Simulation summary

SrCa2Ga4O9 (R32) by HSE06 hybrid DFT (remark: doubtful: it includes the strain energy of another functional's geometry) => formation energy -2.28 eV per atom
Ru3PtNi2 (Cmmm) by WC (remark: doubtful: it includes the strain energy of another functional's geometry) => formation energy 0.15 eV per atom
Ni2Zn (Immm) by r2SCAN meta-GGA => formation energy -0.10 eV per atom
ordered Si0.75Ge0.25C (Cm), Cm order with 38% unlike pairs by DFT (PBEsol) => formation energy -0.11 eV per atom
Y2ScAlO6 (R-3) by r2SCAN meta-GGA => formation energy -3.74 eV per atom
Cs3AsF6 (Fm-3m) by WC => formation energy -2.49 eV per atom
cubic ZrO2 (Fm-3m) by RPA@r²SCAN => formation energy -3.65 eV per atom [measured: ZrO2 (phase not stated): formation enthalpy = -1090 kJ/mol (298 K)]
SrMg2InGe (I4mm) by HSE06 hybrid DFT (remark: doubtful: it includes the strain energy of another functional's geometry) => formation energy -0.43 eV per atom
VTi5ZrN7 (R3m) by r2SCAN meta-GGA => formation energy -1.80 eV per atom
Co4AsP3S4 (Cm) by HSE06 hybrid DFT (remark: doubtful: it includes the strain energy of another functional's geometry) => formation energy -0.57 eV per atom
AgInSn (F-43m) by r2SCAN meta-GGA => formation energy 0.02 eV per atom
PdPtAu7 (P-31m) by vdW-DF-cx (remark: doubtful: it includes the strain energy of another functional's geometry) => formation energy -0.01 eV per atom
TiNi6P (P4/mmm) by MACE-MPA-0 (machine-learned potential) => formation energy -0.36 eV per atom
ZrRuCuAl (F-43m) by DFT-LDA => formation energy -0.44 eV per atom
MoCo4Al5 (P4/mmm) by DFT (PBEsol) => formation energy -0.51 eV per atom
Si3Se4 (C2/m) by r2SCAN meta-GGA => formation energy -0.03 eV per atom